HfZrTiN₃ (P6̄m2, #187), substitutional oxygen impurity at the nitrogen site (O_{N}) (next to 3 Hf, 2 N and 3 Ti), substituted fraction x = 1/24 | r2SCAN meta-GGA | substitution energy -1.80 eV
RuIrCu (P4/nmm, #129) | MACE-MPA-0 (machine-learned potential) | energy of formation 0.04 eV/atom
GeSb2Te4 (Pbam), sheet, 2 layers | HSE06 hybrid DFT | ionization energy 4.46 eV
Sc₅Ga₃ (C2/m, #12) | DFT (PBEsol) | density of states within about 0.4 eV of the Fermi level 0.981 states/eV per atom
CsTlO₂ (C2/m, #12) | DFT-LDA | mean electron mass 0.27 m_e
MgSnGe₂O₆(001) (C2/c, #15), film 5.4 angstroms in thickness | HSE06 hybrid DFT | calculated band gap 4.62 eV
PbGe3SSe3 (Cm) | WC | volume 22.9 Å³/atom
cuprous hexafluoroantimonate (R3̄, #148), neutral antimony antisite on the copper site (Sb_{Cu}), pure-element reservoirs, 32-atom supercell | SevenNet-0 (machine-learned potential) | defect formation energy -1.32 eV
Fr2KYBr6 (Fm-3m), (110) surface, 8.2 Å film | HSE06 hybrid DFT | ionization energy 6.98 eV
SrVZnF₆(112̄0) (P312, #149), film 5.4 angstroms in thickness | r2SCAN meta-GGA | largest spin moment on one atom 2.301 μB
ordered Sn₀.₅Ge₀.₅Se (P2₁/m, #11), two-dimensional structure, 2-layer-thick film | rVV10 | ionization energy 4.67 eV
Rb₂FeI₄ (P2₁, #4), neutral rubidium-site vacancy (V_{Rb}) (7-fold site), pure-element reservoirs, 28-atom supercell | r2SCAN meta-GGA | defect formation energy 3.09 eV
TiMnRuSn(110) (F4̄3m, #216), film 8.7 angstroms in thickness | DFT-LDA | density of states within about 0.2 eV of the Fermi level 0.726 states/eV per atom | spin polarisation near the Fermi level -43.29 % | largest spin moment on one atom 3.058 μB
FrCdP(100) (P4/nmm, #129), film 6.7 angstroms in thickness | PET-MAD-S 1.6+D3(BJ) (machine-learned potential) | surface energy 0.51 J/m2
BaZn₃Ga (I4mm, #107) | DFT-LDA (remark: doubtful: it includes the strain energy of another functional's geometry) | energy of formation -0.23 eV/atom
YZr₂Zn(110) (P4mm, #99), film 9.3 angstroms in thickness | r2SCAN meta-GGA | density of states within about 0.2 eV of the Fermi level 1.262 states/eV per atom
Sr₂Zn₄In₃Ge (C222, #21), substitutional gold impurity at the zinc site (Au_{Zn}) (site 2 of 3), substituted fraction x = 1/12 | HSE06 hybrid DFT | density of states within about 0.4 eV of the Fermi level 0.325 states/eV per atom
ZrNbSb (Pnma, #62) | r2SCAN meta-GGA | lattice constant a 7.373 Å | lattice constant b 3.811 Å | lattice constant c 8.955 Å | density 8.075 g/cm³ | mean distance to the nearest neighbour 2.835 Å | shortest distance between two atoms 2.787 Å
Ti4AuGaC2 (P-6m2), neutral Ti vacancy (site 2 of 2), 32-atom cell, from the pure elements | HSE06 hybrid DFT (remark: doubtful: it includes the strain energy of another functional's geometry) | defect formation energy 4.69 eV
ScIn₂CrO₆ (R3, #146) | DFT (PBEsol) | bulk modulus 182 GPa
ZrSn₄S₆Se₄ (P3m1, #156), substitutional phosphorus impurity at the sulfur site (P_{S}) (site 4 of 6), substituted fraction x = 1/18 | rVV10 (remark: doubtful: the cell isn't fully relaxed) | net spin moment of the cell 1 μB | largest spin moment on one atom 0.325 μB
Al₆P₅Sb(100) (C2, #5), film 5.9 angstroms in thickness | HISS | calculated smallest direct gap 0.972 eV
Sn2PtS4Se2, neutral S vacancy (site 2 of 4) in a sheet, 27-atom cell | SCAN+rVV10 (remark: doubtful) | ionization energy 5.56 eV
ZrNb₄Mn₅(101) (P4/mmm, #123), film 6.0 angstroms in thickness | HSE06 hybrid DFT | calculated band gap 0.00 eV
Ba₃Pb₅(100) (Cmcm, #63), film 11.1 angstroms in thickness | r2SCAN meta-GGA | mean distance to the nearest neighbour 3.309 Å | distance between the film's outermost nuclei 10.05 Å | shortest distance between two atoms 3.136 Å
Ti3MoRh2 (P-3m1), (10-10) surface, 7.5 Å film | r2SCAN meta-GGA | work function 3.58 eV
BaSc2Se4O12 (P-1), Ga substituting for Se (site 2 of 2), 1 in 8 | HSE06 hybrid DFT | lattice constant a 5.484 Å | lattice constant b 7.119 Å | lattice constant c 8.021 Å | mean distance from the doped site to its 3 nearest neighbours 1.763 Å | change in volume per atom 1.156 %
ilmenite-type zinc metasilicate(112̄0), film 9.5 angstroms in thickness | r²SCAN+D3(BJ)-ATM | electron affinity 3.82 eV
TaW₃S₅Se₃ (P3m1, #156), neutral copper in an interstitial position (Cuᵢ), 36-atom supercell | vdW-DF-cx | density of states within about 0.4 eV of the Fermi level 0.186 states/eV per atom
LiZrPtGa (F4̄3m, #216) | r²SCAN+rVV10 | volume 15.6 Å³/atom
FeCo2Ga (Fm-3m), Cr substituting for Fe, 25% Cr | DFT (PBEsol) | lattice constant a 5.638 Å | mean distance from the doped site to its 8 nearest neighbours 2.449 Å | change in volume per atom 0.076 %
Ti₄In₃ (P6₃/m, #176) | DFT-LDA | calculated band gap 0.00 eV